First-principles data

TiMoW2Ge8 (Pm)
functional: PBEsol
mean nearest-neighbour (NN) distance of molybdenum for a coordination number of 9: 2.668 Å
mean nearest-neighbour (NN) distance of tungsten for a coordination number of 9: 2.674 Å